Calculated properties

formula, space group, method, result
Ca2LaAu3, P4/mmm, DFT (r2SCAN), average QTAIM charge of Ca 1.39 e; average QTAIM charge of La 1.50 e; average QTAIM charge of Au -1.43 e
Ca3Cu2Al7, R-3m, DFT (r2SCAN), average QTAIM charge of Ca 1.30 e; average QTAIM charge of Cu -1.81 e; average QTAIM charge of Al -0.04 e
Ti6FeGa2, P-62m, DFT (r2SCAN), average QTAIM charge of Ti 0.96 e; average QTAIM charge of Fe -2.30 e; average QTAIM charge of Ga -1.73 e
LiSiH6I, P1, r2SCAN+rVV10, average QTAIM charge of Li 0.90 e; average QTAIM charge of Si 2.74 e; average QTAIM charge of H -0.46 e; average QTAIM charge of I -0.85 e
YAu6Ga2, C2/m, DFT (r2SCAN), average QTAIM charge of Y 1.88 e; average QTAIM charge of Au -0.48 e; average QTAIM charge of Ga 0.50 e
KH2PO4, P2/c, DFT (r2SCAN), average QTAIM charge of K 0.90 e; average QTAIM charge of H 0.66 e; average QTAIM charge of P 3.85 e; average QTAIM charge of O -1.51 e
In8Ga2Sn, C2/m, DFT (r2SCAN), average QTAIM charge of In 0.06 e; average QTAIM charge of Ga -0.19 e; average QTAIM charge of Sn -0.13 e
Sn(IO3)4, P-1, r2SCAN+rVV10, average QTAIM charge of Sn 2.66 e; average QTAIM charge of I 2.75 e; average QTAIM charge of O -1.14 e
Ca3CuAl3Sn2, P-62m, DFT (r2SCAN), average QTAIM charge of Ca 1.33 e; average QTAIM charge of Cu -1.29 e; average QTAIM charge of Al 0.28 e; average QTAIM charge of Sn -1.78 e
Ba2In3Al5, P-4m2, DFT (r2SCAN), average QTAIM charge of Ba 1.20 e; average QTAIM charge of In -0.65 e; average QTAIM charge of Al -0.09 e
Ba2Pt8Ge, Amm2, DFT (r2SCAN), average QTAIM charge of Ba 1.35 e; average QTAIM charge of Pt -0.41 e; average QTAIM charge of Ge 0.59 e
Cu2Al, P-3m1, DFT (r2SCAN), average QTAIM charge of Cu -0.80 e; average QTAIM charge of Al 1.59 e